Simulation summary

Q: What does r²SCAN+rVV10 give for RbLiSrCl4 in P21/m?
A: The hole mass (along b) is 0.55 m_e, the hole mass (at 6° from a) is 14 m_e and the hole mass (at 6° from the normal to the ab plane) is 38 m_e.

Task: estimate the r²SCAN+rVV10 result for CsTlHgS2 in P2/c.
Answer: hole mass (at 15° from the normal to the bc plane) 1.4 m_e, hole mass (along b) 3.0 m_e and hole mass (at 15° from c) 3.5 m_e

Q: What does r²SCAN+rVV10 give for Na3PaSn2Te6 in C2/m?
A: The hole mass (along a) is 0.36 m_e, the hole mass (along b) is 0.51 m_e and the hole mass (normal to the ab plane) is 2.8 m_e.

Q: What does DFT (r2SCAN) give for Mg3Sc2UN6 in C2/m?
A: The hole mass (along b) is 1.5 m_e, the hole mass (at 3° from [101]) is 1.6 m_e and the hole mass (at 4° from [10−1]) is 3.0 m_e.

Task: estimate the r²SCAN+rVV10 result for Tl2TbHoS4 in P2/m.
Answer: hole mass (normal to the ab plane) 0.20 m_e, hole mass (along b) 0.60 m_e and hole mass (along a) 0.60 m_e

Q: What does r²SCAN+rVV10 give for CsBaAsSe4 in P21/m?
A: The hole mass (along b) is 0.32 m_e, the hole mass (at 5° from a) is 3.2 m_e and the hole mass (at 5° from the normal to the ab plane) is 25 m_e.

Q: What does r²SCAN+rVV10 give for Al2Te3 in R3?
A: The hole mass (in the ab plane) is 1.1 m_e and the hole mass (along c) is 6.6 m_e.

Q: What does DFT (r2SCAN) give for RbNaAs2O6 in C2/c?
A: The hole mass (at 4° from the normal to the bc plane) is 9.1 m_e, the hole mass (at 4° from c) is 18 m_e and the hole mass (along b) is 40 m_e.

Q: What does DFT (r2SCAN) give for Sr3MgRu2O9 in P-3m1?
A: The hole mass (in the ab plane) is 2.6 m_e and the hole mass (along c) is 4.3 m_e.

Task: estimate the r²SCAN+rVV10 result for KCa2Cd2Sb3 in Pnma.
Answer: hole mass (along b) 0.33 m_e, hole mass (along a) 0.53 m_e and hole mass (along c) 0.74 m_e

Task: estimate the r²SCAN+rVV10 result for Sr2GeSe3 in C2/c.
Answer: hole mass (at 7° from c) 1.3 m_e, hole mass (along b) 1.6 m_e and hole mass (at 7° from the normal to the bc plane) 2.5 m_e

Q: What does r²SCAN+rVV10 give for Mg3[BPO4(OH)3]2·6H2O in P-1?
A: The hole mass (at 26° from [1−11]) is 13 m_e, the hole mass (at 12° from [1−1−1]) is 16 m_e and the hole mass (at 12° from [110]) is 20 m_e.

Q: What does r²SCAN+U give for Fr2MoOF5 in I4mm?
A: The hole mass (along c) is 43 m_e.

Task: estimate the r²SCAN+U+rVV10 result for rhombohedral chromium trichloride in R-3.
Answer: hole mass (in the ab plane) 2.6 m_e and hole mass (along c) 7.9 m_e

Q: What does DFT (r2SCAN) give for CrO(SeO4) in P-1?
A: The hole mass (along c) is 0.16 m_e and the hole mass (at 28° from [110]) is 29 m_e.

Q: What does DFT (r2SCAN) give for LiTlPdF6 in P42nm?
A: The hole mass (in the ab plane) is 14 m_e.